Calculated properties

BaPt3Si2 in P6/mmm, on the lattice of BaPt3Ge2
functional: DFT-LDA
remark: doubtful
electronic DOS in a window of about ±0.2 eV centered on the Fermi energy: 0.599 states/eV per atom